DFT results

* bixbyite In<sub>2</sub>O<sub>3</sub>, complex of O-site C and In-site Zn (C<sub>O</sub>–Zn<sub>In</sub>): DFT-HSE06 net spin moment at charge +3 0 μ_B
* Ag<sub>3</sub>F<sub>4</sub> (P6<sub>3</sub>/m), (10-11) slab, AgF<sub>2</sub> termination above Ag: DFT-r2SCAN tensile surface stress τ averaged over in-plane directions 0.5 N/m
* SnPF<sub>7</sub> (P1), F-site O (O<sub>F</sub>), site at 0.03 0.95 0.43, multiplicity 1, Wyckoff letter a: r2SCAN+rVV10 with HSE06 band edges (0/+1) charge transition level above the VBM 1.28 eV, (0/+1) charge transition level below the CBM 4.96 eV, (-1/0) charge transition level above the VBM 1.45 eV, (-1/0) charge transition level below the CBM 4.79 eV
* baddeleyite-type HfO<sub>2</sub>, complex of Hf-site Mg and Hf-site Y (Mg<sub>Hf</sub>–Y<sub>Hf</sub>): PBE0 E<sub>b</sub> (positive = bound) for Mg<sub>Hf</sub><sup>×</sup> + Y<sub>Hf</sub>′ -> (Mg<sub>Hf</sub>–Y<sub>Hf</sub>)′ 0.26 eV, E<sub>b</sub> (positive = bound) for Mg<sub>Hf</sub>′′ + Y<sub>Hf</sub>′ -> (Mg<sub>Hf</sub>–Y<sub>Hf</sub>)′′′ -0.31 eV
* ZnTi<sub>4</sub>N<sub>2</sub> (Cmcm), (1 3 0) slab, Zn termination above 3 Ti: DFT-r2SCAN γ<sub>surf</sub> 1.91 J m-2
* GaPtO<sub>2</sub> (R-3m), (10-11) slab, a half-occupied layer of Ga termination above O: DFT-r2SCAN outward relaxation of surface Ga atoms relative to the slab center -0.08 Å
* SrTa2O6 (C2/m), (110) surface, ending in O over O and Ta: DFT-r2SCAN calculated E<sub>g</sub>(surface) 4.55 eV
* ordered Mg<sub>0.5</sub>Zn<sub>0.5</sub>Se (Pmn2<sub>1</sub>), vacancy on the Zn sublattice (V<sub>Zn</sub>): r2SCAN+rVV10 with HSE06 band edges (-2/-1) charge transition level above the VBM 1.55 eV, (-2/-1) charge transition level below the CBM 1.46 eV